Relaxed structures from a DFT study of Si2Cl6 adsorbed on bare Pt(111)

They can include metastable forms and reference structures, such as a clean host or a free molecule. Learned potentials proposed many of the starting structures, and made any amorphous part.

A slab (Cl6Pt64Si2), relaxed in r2SCAN+rVV10 with the first 32 atoms held:
72
Lattice="11.1024 0 0 -5.5512 9.615 0 0 0 28" pbc="T T F"
Pt 0 1.603 5
Pt 2.776 1.603 5
Pt 5.551 1.603 5
Pt 8.327 1.603 5
Pt -1.388 4.006 5
Pt 1.388 4.006 5
Pt 4.163 4.006 5
Pt 6.939 4.006 5
Pt -2.776 6.41 5
Pt 0 6.41 5
Pt 2.776 6.41 5
Pt 5.551 6.41 5
Pt -4.163 8.814 5
Pt -1.388 8.814 5
Pt 1.388 8.814 5
Pt 4.163 8.814 5
Pt 1.388 0.801 7.266
Pt 4.163 0.801 7.266
Pt 6.939 0.801 7.266
Pt 9.715 0.801 7.266
Pt 0 3.205 7.266
Pt 2.776 3.205 7.266
Pt 5.551 3.205 7.266
Pt 8.327 3.205 7.266
Pt -1.388 5.609 7.266
Pt 1.388 5.609 7.266
Pt 4.163 5.609 7.266
Pt 6.939 5.609 7.266
Pt -2.776 8.012 7.266
Pt 0 8.012 7.266
Pt 2.776 8.012 7.266
Pt 5.551 8.012 7.266
Pt 0.001 0.001 9.513
Pt 5.549 0.002 9.508
Pt 8.329 0.001 9.506
Pt -1.386 2.405 9.511
Pt 1.389 2.404 9.51
Pt 4.164 2.401 9.508
Pt 6.938 2.404 9.507
Pt -2.774 4.808 9.511
Pt 0.001 4.809 9.513
Pt 2.776 4.806 9.506
Pt 5.553 4.81 9.507
Pt -4.163 7.212 9.513
Pt -1.387 7.212 9.511
Pt 1.387 7.212 9.506
Pt 4.167 7.213 9.508
Pt -2.777 9.614 9.506
Pt 0 1.606 11.795
Pt 2.779 1.6 11.792
Pt 5.554 1.604 11.792
Pt 8.327 1.609 11.79
Pt -1.389 4.006 11.796
Pt 1.391 4.005 11.793
Pt 4.167 4.002 11.782
Pt 6.944 4.004 11.791
Pt -2.773 6.409 11.795
Pt 0 6.413 11.794
Pt 2.776 6.41 11.785
Pt 5.554 6.409 11.795
Pt -4.157 8.818 11.795
Pt -1.389 8.818 11.792
Pt 1.385 8.819 11.781
Pt 4.163 8.818 11.794
Cl 2.057 4.062 14.914
Cl 5.349 6.002 14.881
Cl 0.362 6.938 14.906
Cl 3.655 8.877 14.875
Si 1.841 5.875 15.824
Si 3.878 7.074 15.805
Cl 4.45 7.417 17.726
Cl 1.294 5.559 17.758

A slab (Cl6Pt64Si2), relaxed in r2SCAN+rVV10 with the first 32 atoms held:
72
Lattice="11.1024 0 0 -5.5512 9.615 0 0 0 28" pbc="T T F"
Pt 0 1.603 5
Pt 2.776 1.603 5
Pt 5.551 1.603 5
Pt 8.327 1.603 5
Pt -1.388 4.006 5
Pt 1.388 4.006 5
Pt 4.163 4.006 5
Pt 6.939 4.006 5
Pt -2.776 6.41 5
Pt 0 6.41 5
Pt 2.776 6.41 5
Pt 5.551 6.41 5
Pt -4.163 8.814 5
Pt -1.388 8.814 5
Pt 1.388 8.814 5
Pt 4.163 8.814 5
Pt 1.388 0.801 7.266
Pt 4.163 0.801 7.266
Pt 6.939 0.801 7.266
Pt 9.715 0.801 7.266
Pt 0 3.205 7.266
Pt 2.776 3.205 7.266
Pt 5.551 3.205 7.266
Pt 8.327 3.205 7.266
Pt -1.388 5.609 7.266
Pt 1.388 5.609 7.266
Pt 4.163 5.609 7.266
Pt 6.939 5.609 7.266
Pt -2.776 8.012 7.266
Pt 0 8.012 7.266
Pt 2.776 8.012 7.266
Pt 5.551 8.012 7.266
Pt 2.774 0 9.509
Pt 5.551 0 9.508
Pt -1.388 2.403 9.506
Pt 1.388 2.404 9.511
Pt 4.164 2.403 9.511
Pt 6.939 2.403 9.507
Pt -2.776 4.809 9.509
Pt 0.002 4.807 9.512
Pt 2.774 4.806 9.512
Pt 5.549 4.809 9.508
Pt -4.162 7.21 9.512
Pt -1.389 7.21 9.511
Pt 1.388 7.212 9.507
Pt 4.165 7.212 9.507
Pt -5.55 9.613 9.507
Pt 2.778 9.613 9.506
Pt -0.002 1.596 11.788
Pt 2.779 1.599 11.793
Pt 5.552 1.602 11.794
Pt 8.326 1.6 11.786
Pt -1.388 4 11.789
Pt 1.391 4.004 11.8
Pt 4.167 4.003 11.793
Pt 6.934 4.001 11.787
Pt -2.777 6.409 11.799
Pt 0.003 6.413 11.791
Pt 2.781 6.413 11.787
Pt 5.548 6.408 11.792
Pt -4.164 8.817 11.792
Pt -1.386 8.82 11.791
Pt 1.389 8.818 11.786
Pt 4.164 8.813 11.793
Cl 1.347 3.794 14.861
Cl -2.9 6.453 14.861
Cl 8.718 3.155 15.006
Cl 0.814 7.085 14.966
Si -1.944 4.947 15.861
Si 0.387 5.303 15.851
Cl -2.61 4.947 17.782
Cl 1.067 5.333 17.766

A slab (Cl6Pt64Si2), relaxed in r2SCAN+rVV10 with the first 32 atoms held:
72
Lattice="11.1024 0 0 -5.5512 9.615 0 0 0 28" pbc="T T F"
Pt 0 1.603 5
Pt 2.776 1.603 5
Pt 5.551 1.603 5
Pt 8.327 1.603 5
Pt -1.388 4.006 5
Pt 1.388 4.006 5
Pt 4.163 4.006 5
Pt 6.939 4.006 5
Pt -2.776 6.41 5
Pt 0 6.41 5
Pt 2.776 6.41 5
Pt 5.551 6.41 5
Pt -4.163 8.814 5
Pt -1.388 8.814 5
Pt 1.388 8.814 5
Pt 4.163 8.814 5
Pt 1.388 0.801 7.266
Pt 4.163 0.801 7.266
Pt 6.939 0.801 7.266
Pt 9.715 0.801 7.266
Pt 0 3.205 7.266
Pt 2.776 3.205 7.266
Pt 5.551 3.205 7.266
Pt 8.327 3.205 7.266
Pt -1.388 5.609 7.266
Pt 1.388 5.609 7.266
Pt 4.163 5.609 7.266
Pt 6.939 5.609 7.266
Pt -2.776 8.012 7.266
Pt 0 8.012 7.266
Pt 2.776 8.012 7.266
Pt 5.551 8.012 7.266
Pt 0.003 0.001 9.507
Pt 2.775 0 9.508
Pt 5.548 0.001 9.507
Pt 8.327 0.001 9.508
Pt -1.388 2.404 9.51
Pt 1.387 2.405 9.512
Pt 4.163 2.405 9.512
Pt 6.939 2.404 9.51
Pt -2.776 4.81 9.507
Pt 0.001 4.808 9.51
Pt 2.775 4.806 9.512
Pt 5.55 4.808 9.51
Pt -4.162 7.212 9.509
Pt -1.389 7.212 9.509
Pt 1.386 7.212 9.507
Pt 4.165 7.212 9.507
Pt -0.004 1.6 11.791
Pt 2.775 1.597 11.79
Pt 5.555 1.6 11.791
Pt 8.326 1.604 11.794
Pt -1.394 4.007 11.79
Pt 1.383 4.006 11.797
Pt 4.168 4.006 11.797
Pt 6.944 4.007 11.79
Pt -2.776 6.411 11.792
Pt -0.003 6.416 11.788
Pt 2.775 6.418 11.784
Pt 5.554 6.416 11.788
Pt -4.163 8.815 11.793
Pt -1.389 8.815 11.792
Pt 1.385 8.819 11.787
Pt 4.165 8.819 11.787
Cl 1.102 4.012 14.849
Cl 4.446 3.989 14.854
Cl 2.828 7.825 14.934
Si 2.776 4.401 15.956
Si 2.793 6.643 16.592
Cl 2.765 3.227 17.614
Cl 1.12 7.03 17.677
Cl 4.452 6.99 17.713

A slab (Cl6Pt64Si2), relaxed in r2SCAN+rVV10 with the first 32 atoms held:
72
Lattice="11.1024 0 0 -5.5512 9.615 0 0 0 28" pbc="T T F"
Pt 0 1.603 5
Pt 2.776 1.603 5
Pt 5.551 1.603 5
Pt 8.327 1.603 5
Pt -1.388 4.006 5
Pt 1.388 4.006 5
Pt 4.163 4.006 5
Pt 6.939 4.006 5
Pt -2.776 6.41 5
Pt 0 6.41 5
Pt 2.776 6.41 5
Pt 5.551 6.41 5
Pt -4.163 8.814 5
Pt -1.388 8.814 5
Pt 1.388 8.814 5
Pt 4.163 8.814 5
Pt 1.388 0.801 7.266
Pt 4.163 0.801 7.266
Pt 6.939 0.801 7.266
Pt 9.715 0.801 7.266
Pt 0 3.205 7.266
Pt 2.776 3.205 7.266
Pt 5.551 3.205 7.266
Pt 8.327 3.205 7.266
Pt -1.388 5.609 7.266
Pt 1.388 5.609 7.266
Pt 4.163 5.609 7.266
Pt 6.939 5.609 7.266
Pt -2.776 8.012 7.266
Pt 0 8.012 7.266
Pt 2.776 8.012 7.266
Pt 5.551 8.012 7.266
Pt 11.088 0 9.506
Pt 1.377 2.403 9.505
Pt 4.141 2.387 9.534
Pt 6.949 2.404 9.534
Pt -0.035 4.798 9.535
Pt 2.766 4.814 9.491
Pt 5.562 4.797 9.49
Pt 8.326 4.789 9.524
Pt -4.168 7.236 9.534
Pt -1.387 7.199 9.501
Pt 1.38 7.226 9.525
Pt 4.153 7.213 9.492
Pt -2.777 9.613 9.502
Pt 0.02 9.612 9.528
Pt 8.301 0.026 9.568
Pt 9.718 2.385 9.567
Pt -0.085 1.645 11.771
Pt 5.556 1.608 11.801
Pt 2.857 1.66 11.782
Pt 1.393 4.04 11.768
Pt 4.165 4.041 11.79
Pt 6.889 4.029 11.821
Pt -2.775 6.391 11.788
Pt -0.005 6.396 11.82
Pt 2.77 6.395 11.795
Pt 5.514 6.381 11.787
Pt -4.176 8.699 11.782
Pt -1.381 8.805 11.751
Pt 4.125 8.786 11.765
Pt -1.39 4.061 11.948
Pt 8.271 1.573 11.987
Pt 1.374 8.801 11.952
Cl 1.431 0.754 13.57
Si 8.752 2.986 13.721
Si 1.279 8.519 14.18
Cl 7.182 3.951 14.695
Cl 0.228 6.785 14.689
Cl 3.12 8.313 15.07
Cl 5.864 0.422 15.168
Cl -1.191 2.364 15.284

A slab (Cl6Pt64Si2), relaxed in rev-vdW-DF2 with the first 32 atoms held:
72
Lattice="11.1835 0 0 -5.5917 9.6852 0 0 0 28.2044" pbc="T T F"
Pt 0 1.615 5.037
Pt 2.796 1.615 5.037
Pt 5.591 1.615 5.037
Pt 8.388 1.615 5.037
Pt -1.398 4.035 5.037
Pt 1.398 4.035 5.037
Pt 4.193 4.035 5.037
Pt 6.99 4.035 5.037
Pt -2.796 6.457 5.037
Pt 0 6.457 5.037
Pt 2.796 6.457 5.037
Pt 5.592 6.457 5.037
Pt -4.193 8.878 5.037
Pt -1.398 8.878 5.037
Pt 1.398 8.878 5.037
Pt 4.193 8.878 5.037
Pt 1.398 0.807 7.319
Pt 4.193 0.807 7.319
Pt 6.99 0.807 7.319
Pt 9.786 0.807 7.319
Pt 0 3.228 7.319
Pt 2.796 3.228 7.319
Pt 5.592 3.228 7.319
Pt 8.388 3.228 7.319
Pt -1.398 5.65 7.319
Pt 1.398 5.65 7.319
Pt 4.193 5.65 7.319
Pt 6.99 5.65 7.319
Pt -2.796 8.07 7.319
Pt 0 8.07 7.319
Pt 2.796 8.07 7.319
Pt 5.592 8.07 7.319
Pt 0 0 9.582
Pt 2.795 -0.001 9.576
Pt 5.591 0.001 9.577
Pt 8.39 0 9.577
Pt -1.397 2.422 9.58
Pt 1.399 2.421 9.579
Pt 4.194 2.419 9.577
Pt 6.989 2.421 9.577
Pt -2.794 4.843 9.58
Pt 0.001 4.843 9.58
Pt 2.796 4.841 9.575
Pt 5.593 4.844 9.577
Pt -4.193 7.264 9.582
Pt -1.398 7.265 9.579
Pt 1.397 7.265 9.575
Pt 4.197 7.266 9.579
Pt 0.002 1.618 11.877
Pt 2.798 1.613 11.875
Pt 5.594 1.615 11.876
Pt 8.388 1.619 11.873
Pt -1.397 4.036 11.879
Pt 1.4 4.035 11.874
Pt 4.196 4.032 11.866
Pt 6.995 4.033 11.873
Pt -2.791 6.456 11.877
Pt 0.001 6.458 11.875
Pt 2.796 6.456 11.866
Pt 5.595 6.455 11.879
Pt -4.188 8.881 11.875
Pt -1.397 8.88 11.875
Pt 1.396 8.881 11.866
Pt 4.194 8.881 11.879
Cl 5.56 6.113 15.017
Cl 3.88 9.018 15.025
Cl 2.257 4.202 15.134
Cl 0.577 7.107 15.136
Si 4.115 7.213 15.981
Si 2.062 6.027 16.05
Cl 4.753 7.577 17.892
Cl 1.542 5.723 18.007

A slab (Cl6Pt64Si2), relaxed in vdW-DF2 with the first 32 atoms held:
72
Lattice="11.6431 0 0 -5.8215 10.0832 0 0 0 29.3636" pbc="T T F"
Pt 0 1.681 5.243
Pt 2.911 1.681 5.243
Pt 5.821 1.681 5.243
Pt 8.732 1.681 5.243
Pt -1.456 4.201 5.243
Pt 1.456 4.201 5.243
Pt 4.366 4.201 5.243
Pt 7.277 4.201 5.243
Pt -2.911 6.722 5.243
Pt 0 6.722 5.243
Pt 2.911 6.722 5.243
Pt 5.821 6.722 5.243
Pt -4.366 9.243 5.243
Pt -1.456 9.243 5.243
Pt 1.456 9.243 5.243
Pt 4.366 9.243 5.243
Pt 1.456 0.84 7.62
Pt 4.366 0.84 7.62
Pt 7.277 0.84 7.62
Pt 10.188 0.84 7.62
Pt 0 3.361 7.62
Pt 2.911 3.361 7.62
Pt 5.821 3.361 7.62
Pt 8.732 3.361 7.62
Pt -1.456 5.882 7.62
Pt 1.456 5.882 7.62
Pt 4.366 5.882 7.62
Pt 7.277 5.882 7.62
Pt -2.911 8.402 7.62
Pt 0 8.402 7.62
Pt 2.911 8.402 7.62
Pt 5.821 8.402 7.62
Pt 0.002 0 9.974
Pt 5.819 0.001 9.971
Pt 8.734 0.001 9.97
Pt -1.454 2.521 9.974
Pt 1.456 2.518 9.972
Pt 4.367 2.517 9.971
Pt 7.277 2.52 9.972
Pt -2.91 5.041 9.974
Pt 0 5.041 9.972
Pt 2.911 5.038 9.966
Pt 5.824 5.041 9.969
Pt -4.364 7.563 9.974
Pt -1.457 7.563 9.973
Pt 1.453 7.564 9.966
Pt 4.37 7.564 9.966
Pt -2.912 10.082 9.971
Pt 0 1.68 12.377
Pt 2.913 1.676 12.375
Pt 5.824 1.68 12.376
Pt 8.733 1.682 12.375
Pt -1.456 4.199 12.377
Pt 1.457 4.198 12.368
Pt 4.369 4.196 12.363
Pt 7.281 4.198 12.374
Pt -2.909 6.719 12.377
Pt 0 6.723 12.368
Pt 2.912 6.721 12.353
Pt 5.825 6.72 12.367
Pt -4.362 9.243 12.377
Pt -1.456 9.244 12.375
Pt 1.454 9.246 12.364
Pt 4.367 9.244 12.368
Cl 5.424 6.145 15.846
Cl 2.075 4.271 15.852
Cl 0.421 7.224 15.854
Cl 3.774 9.1 15.856
Si 1.878 6.1 16.813
Si 3.97 7.269 16.811
Cl 1.28 5.762 18.765
Cl 4.576 7.6 18.762

A slab (Cl6Pt64Si2), relaxed in rev-vdW-DF2 with the first 32 atoms held:
72
Lattice="11.1835 0 0 -5.5917 9.6852 0 0 0 28.2044" pbc="T T F"
Pt 0 1.615 5.037
Pt 2.796 1.615 5.037
Pt 5.591 1.615 5.037
Pt 8.388 1.615 5.037
Pt -1.398 4.035 5.037
Pt 1.398 4.035 5.037
Pt 4.193 4.035 5.037
Pt 6.99 4.035 5.037
Pt -2.796 6.457 5.037
Pt 0 6.457 5.037
Pt 2.796 6.457 5.037
Pt 5.592 6.457 5.037
Pt -4.193 8.878 5.037
Pt -1.398 8.878 5.037
Pt 1.398 8.878 5.037
Pt 4.193 8.878 5.037
Pt 1.398 0.807 7.319
Pt 4.193 0.807 7.319
Pt 6.99 0.807 7.319
Pt 9.786 0.807 7.319
Pt 0 3.228 7.319
Pt 2.796 3.228 7.319
Pt 5.592 3.228 7.319
Pt 8.388 3.228 7.319
Pt -1.398 5.65 7.319
Pt 1.398 5.65 7.319
Pt 4.193 5.65 7.319
Pt 6.99 5.65 7.319
Pt -2.796 8.07 7.319
Pt 0 8.07 7.319
Pt 2.796 8.07 7.319
Pt 5.592 8.07 7.319
Pt 2.794 -0.001 9.571
Pt 8.363 0.023 9.634
Pt 11.169 0 9.575
Pt 1.388 2.421 9.574
Pt 4.173 2.406 9.601
Pt 6.999 2.421 9.598
Pt 9.787 2.406 9.629
Pt -0.031 4.835 9.604
Pt 2.787 4.849 9.561
Pt 5.6 4.834 9.56
Pt 8.387 4.826 9.591
Pt -4.197 7.287 9.602
Pt -1.396 7.252 9.571
Pt 1.391 7.277 9.594
Pt 4.183 7.266 9.561
Pt 0.019 9.681 9.594
Pt -1.389 8.868 11.834
Pt 5.597 1.62 11.879
Pt -0.074 1.651 11.853
Pt 2.875 1.668 11.867
Pt 1.407 4.067 11.852
Pt 4.196 4.067 11.873
Pt 6.942 4.058 11.897
Pt -2.795 6.439 11.87
Pt -0.002 6.443 11.906
Pt 2.795 6.442 11.876
Pt 5.559 6.43 11.87
Pt -4.203 8.769 11.868
Pt 4.161 8.849 11.851
Pt -1.395 4.089 12.019
Pt 1.387 8.866 12.03
Pt 8.338 1.581 12.053
Cl 1.456 0.753 13.682
Si 8.835 2.994 13.807
Si 1.255 8.584 14.274
Cl 7.251 3.951 14.799
Cl 0.208 6.818 14.761
Cl 3.088 8.395 15.212
Cl 5.834 0.405 15.262
Cl -1.176 2.375 15.381

A slab (Cl6Pt64Si2), relaxed in vdW-DF2 with the first 32 atoms held:
72
Lattice="11.6431 0 0 -5.8215 10.0832 0 0 0 29.3636" pbc="T T F"
Pt 0 1.681 5.243
Pt 2.911 1.681 5.243
Pt 5.821 1.681 5.243
Pt 8.732 1.681 5.243
Pt -1.456 4.201 5.243
Pt 1.456 4.201 5.243
Pt 4.366 4.201 5.243
Pt 7.277 4.201 5.243
Pt -2.911 6.722 5.243
Pt 0 6.722 5.243
Pt 2.911 6.722 5.243
Pt 5.821 6.722 5.243
Pt -4.366 9.243 5.243
Pt -1.456 9.243 5.243
Pt 1.456 9.243 5.243
Pt 4.366 9.243 5.243
Pt 1.456 0.84 7.62
Pt 4.366 0.84 7.62
Pt 7.277 0.84 7.62
Pt 10.188 0.84 7.62
Pt 0 3.361 7.62
Pt 2.911 3.361 7.62
Pt 5.821 3.361 7.62
Pt 8.732 3.361 7.62
Pt -1.456 5.882 7.62
Pt 1.456 5.882 7.62
Pt 4.366 5.882 7.62
Pt 7.277 5.882 7.62
Pt -2.911 8.402 7.62
Pt 0 8.402 7.62
Pt 2.911 8.402 7.62
Pt 5.821 8.402 7.62
Pt 5.829 5.038 9.935
Pt 2.897 5.058 9.947
Pt -1.447 7.548 9.947
Pt 2.918 -0.001 9.966
Pt 1.457 2.518 9.963
Pt 4.341 2.492 10.022
Pt 7.29 2.514 9.996
Pt 10.162 2.509 9.988
Pt -2.901 5.024 9.98
Pt -0.039 5.017 9.996
Pt -4.364 7.605 10.023
Pt 1.458 7.601 9.998
Pt 4.354 7.576 9.953
Pt 0.044 10.08 9.999
Pt 5.807 10.078 9.965
Pt 8.701 0.037 10.078
Pt -0.074 1.728 12.255
Pt 1.477 4.228 12.344
Pt 7.222 4.241 12.341
Pt -1.377 9.208 12.292
Pt 3.037 1.731 12.386
Pt 5.875 1.699 12.387
Pt 4.376 4.247 12.365
Pt -2.877 6.675 12.361
Pt 0.022 6.687 12.36
Pt 2.909 6.715 12.371
Pt 5.784 6.696 12.364
Pt -4.344 9.104 12.385
Pt 4.346 9.231 12.351
Pt -1.435 4.243 12.604
Pt 8.714 1.682 12.673
Pt 1.477 9.237 12.688
Cl 1.924 0.556 14.34
Si 9.369 3.073 14.454
Si 1.345 9.036 14.994
Cl 7.892 4.011 15.613
Cl 0.296 7.313 15.608
Cl 6.172 0.561 15.891
Cl -0.924 2.347 15.861
Cl 3.228 8.905 15.895
